r2SCAN predicts that a freestanding 2.99 nm (110) film of titanium mononitride in Fm-3m, #225 (20 atomic layers, 300 K, current along [1-10]) (remark: not checked against measurements) has a Sharvin conductance per width GSh/W at a Fermi-level offset of -0.2 eV of 31.5 G₀/nm, a Sharvin conductance per width GSh/W at a Fermi-level offset of -0.1 eV of 30.6 G₀/nm, a Sharvin conductance per width GSh/W at a Fermi-level offset of +0.1 eV of 32.8 G₀/nm and a Sharvin conductance per width GSh/W at a Fermi-level offset of +0.2 eV of 33.2 G₀/nm. r2SCAN predicts that a free-standing 0.51 nm thick (111) film of CoSi2 in Fm-3m (5 atomic layers, both faces Si-terminated and cut 1.53 Å above the next Si layer, 300 K, current along [10-1]) (remark: not checked against measurements) has a Sharvin conductance per width GSh/W at a Fermi-level offset of -0.2 eV of 6.20 G₀/nm, a Sharvin conductance per width GSh/W at a Fermi-level offset of -0.1 eV of 6.04 G₀/nm, a Sharvin conductance per width GSh/W at a Fermi-level offset of +0.1 eV of 5.35 G₀/nm and a Sharvin conductance per width GSh/W at a Fermi-level offset of +0.2 eV of 5.55 G₀/nm. PBEsol + non-self-consistent spin-orbit coupling on rescaled r2SCAN geometries gives a freestanding 1.28 nm (0001) film of tungsten carbide in P-6m2, #187 (9 atomic layers, both faces W-terminated, 300 K, current along [11-20]) (remark: not checked against measurements) a Sharvin conductance per width GSh/W at a Fermi-level offset of -0.2 eV of 7.71 G₀/nm, a Sharvin conductance per width GSh/W at a Fermi-level offset of -0.1 eV of 7.44 G₀/nm, a Sharvin conductance per width GSh/W at a Fermi-level offset of +0.1 eV of 7.33 G₀/nm and a Sharvin conductance per width GSh/W at a Fermi-level offset of +0.2 eV of 7.09 G₀/nm. PBEsol on rescaled r2SCAN geometries predicts that a freestanding 3.1 nm (111) film of gold in Fm-3m, #225 (13 atomic layers, 300 K, current along [1-21]) (remark: not checked against measurements) has a Sharvin conductance per width GSh/W at a Fermi-level offset of -0.2 eV of 32.8 G₀/nm, a Sharvin conductance per width GSh/W at a Fermi-level offset of -0.1 eV of 33.2 G₀/nm, a Sharvin conductance per width GSh/W at a Fermi-level offset of +0.1 eV of 33.9 G₀/nm and a Sharvin conductance per width GSh/W at a Fermi-level offset of +0.2 eV of 34.2 G₀/nm. RPBE on rescaled r2SCAN geometries predicts that a freestanding 1.78 nm (110) film of molybdenum in Im-3m, #229 (8 atomic layers, with 7.1 H atoms/nm² adsorbed in an ordered layer on the top face, 300 K, current along [001]) (remark: not checked against measurements) has a Sharvin conductance per width GSh/W at a Fermi-level offset of -0.2 eV of 24.7 G₀/nm, a Sharvin conductance per width GSh/W at a Fermi-level offset of -0.1 eV of 25.6 G₀/nm, a Sharvin conductance per width GSh/W at a Fermi-level offset of +0.1 eV of 26.6 G₀/nm and a Sharvin conductance per width GSh/W at a Fermi-level offset of +0.2 eV of 28.4 G₀/nm. RPBE on rescaled r2SCAN geometries predicts that a free-standing 1.29 nm thick (100) film of NiAl in Pm-3m (9 atomic layers, both faces Al-terminated, with 6.1 H atoms/nm² adsorbed in an ordered layer on the top face, 300 K, current along [010]) (remark: not checked against measurements) has a width-normalised Sharvin conductance GSh/W of 14.1 G₀/nm, a Sharvin conductance per unit area of 0.830 ×10¹⁵ S/m², a Sharvin conductance per unit area relative to the bulk value of 0.860, a σ/σ_bulk (same constant τ) of 0.776 and a ballistic conductance relative to the clean film along the same crystal direction of 0.869. PBEsol on rescaled r2SCAN geometries predicts that a freestanding 1.73 nm (100) film of iridium in Fm-3m, #225 (9 atomic layers, 300 K, current along [001]) (remark: not checked against measurements) has a Sharvin conductance per width GSh/W at a Fermi-level offset of -0.2 eV of 37.0 G₀/nm, a Sharvin conductance per width GSh/W at a Fermi-level offset of -0.1 eV of 35.9 G₀/nm, a Sharvin conductance per width GSh/W at a Fermi-level offset of +0.1 eV of 40.0 G₀/nm and a Sharvin conductance per width GSh/W at a Fermi-level offset of +0.2 eV of 41.3 G₀/nm. PBEsol + non-self-consistent spin-orbit coupling on rescaled r2SCAN geometries predicts that a free-standing 2.28 nm thick (100) film of Rh in Fm-3m (12 atomic layers, 300 K, current along [001]) (remark: not checked against measurements) has a Sharvin conductance per width GSh/W at a Fermi-level offset of -0.2 eV of 52.4 G₀/nm, a Sharvin conductance per width GSh/W at a Fermi-level offset of -0.1 eV of 52.2 G₀/nm, a Sharvin conductance per width GSh/W at a Fermi-level offset of +0.1 eV of 52.4 G₀/nm and a Sharvin conductance per width GSh/W at a Fermi-level offset of +0.2 eV of 53.6 G₀/nm. r2SCAN predicts that a freestanding 0.54 nm (111) film of rhodium silicide in P2_13, #198 (8 atomic layers, unlike faces with the top one Rh-terminated and cut 0.81 Å above the next Si layer, 300 K, current along [10-1]) (remark: not checked against measurements) has a Sharvin conductance per width GSh/W at a Fermi-level offset of -0.2 eV of 1.65 G₀/nm, a Sharvin conductance per width GSh/W at a Fermi-level offset of -0.1 eV of 2.39 G₀/nm, a Sharvin conductance per width GSh/W at a Fermi-level offset of +0.1 eV of 2.26 G₀/nm and a Sharvin conductance per width GSh/W at a Fermi-level offset of +0.2 eV of 1.83 G₀/nm. r2SCAN gives a free-standing 4.04 nm thick (111) film of NiSi2 in Fm-3m (39 atomic layers, both faces Si-terminated and cut 0.78 Å above the next Ni layer, 300 K, current along [10-1]) (remark: not checked against measurements) a width-normalised Sharvin conductance GSh/W of 24.7 G₀/nm, a Sharvin conductance per unit area of 0.474 ×10¹⁵ S/m², a Sharvin conductance per unit area relative to the bulk value of 0.860 and a σ/σ_bulk (same constant τ) of 0.710. RPBE on rescaled r2SCAN geometries gives a freestanding 1.7 nm (001) film of titanium disilicide in Fddd, #70 (with a the shortest axis and c the longest, 8 atomic layers, with 5.1 F atoms/nm² adsorbed in an ordered layer on the top face, 300 K, current along [1-10]) (remark: not checked against measurements) a width-normalised Sharvin conductance GSh/W of 9.17 G₀/nm, a Sharvin conductance per unit area of 0.413 ×10¹⁵ S/m², a Sharvin conductance per unit area relative to the bulk value of 0.673, a σ/σ_bulk (same constant τ) of 0.466 and a ballistic conductance relative to the clean film along the same crystal direction of 0.873. PBEsol on rescaled r2SCAN geometries gives a freestanding 3.03 nm (111) film of IrAl in Pm-3m, #221 (35 atomic layers, both faces Al-terminated, 300 K, current along [1-21]) (remark: not checked against measurements) a width-normalised Sharvin conductance GSh/W of 11.8 G₀/nm, a Sharvin conductance per unit area of 0.304 ×10¹⁵ S/m², a Sharvin conductance per unit area relative to the bulk value of 0.932 and a σ/σ_bulk (same constant τ) of 0.763. RPBE on rescaled r2SCAN geometries predicts that a freestanding 0.37 nm (101) film of copper dialuminide in I4/mcm, #140 (6 atomic layers, both faces Al-terminated and cut 0.34 Å above the next Cu layer, 300 K, current along [010]) (remark: not checked against measurements) has a width-normalised Sharvin conductance GSh/W of 4.11 G₀/nm, a Sharvin conductance per unit area of 0.834 ×10¹⁵ S/m², a Sharvin conductance per unit area relative to the bulk value of 0.885 and a σ/σ_bulk (same constant τ) of 0.555. RPBE on rescaled r2SCAN geometries predicts that a freestanding 0.94 nm (111) film of scandium trialuminide in Pm-3m, #221 (4 atomic layers, 300 K, current along [10-1]) (remark: not checked against measurements) has a Sharvin conductance per width GSh/W at a Fermi-level offset of -0.2 eV of 4.54 G₀/nm, a Sharvin conductance per width GSh/W at a Fermi-level offset of -0.1 eV of 5.45 G₀/nm, a Sharvin conductance per width GSh/W at a Fermi-level offset of +0.1 eV of 5.68 G₀/nm and a Sharvin conductance per width GSh/W at a Fermi-level offset of +0.2 eV of 4.90 G₀/nm. PBEsol on rescaled r2SCAN geometries predicts that a freestanding 0.65 nm (100) film of titanium monosilicide in Pnma, #62 (8 atomic layers, both faces Ti-terminated and cut 0.86 Å above the next Si layer, 300 K, current along [010]) (remark: not checked against measurements; very sensitive to the Fermi level) has a Sharvin conductance per width GSh/W at a Fermi-level offset of -0.2 eV of 4.32 G₀/nm, a Sharvin conductance per width GSh/W at a Fermi-level offset of -0.1 eV of 1.87 G₀/nm, a Sharvin conductance per width GSh/W at a Fermi-level offset of +0.1 eV of 3.69 G₀/nm and a Sharvin conductance per width GSh/W at a Fermi-level offset of +0.2 eV of 5.46 G₀/nm. PBEsol + non-self-consistent spin-orbit coupling on rescaled r2SCAN geometries predicts that a free-standing 1.22 nm thick (11-20) film of Ru in P63/mmc (9 atomic layers, 300 K, current along [0001]) (remark: not checked against measurements; functionals differ widely on its moments) has a Sharvin conductance per width GSh/W at a Fermi-level offset of -0.2 eV of 17.2 G₀/nm, a Sharvin conductance per width GSh/W at a Fermi-level offset of -0.1 eV of 15.8 G₀/nm, a Sharvin conductance per width GSh/W at a Fermi-level offset of +0.1 eV of 17.2 G₀/nm and a Sharvin conductance per width GSh/W at a Fermi-level offset of +0.2 eV of 17.6 G₀/nm.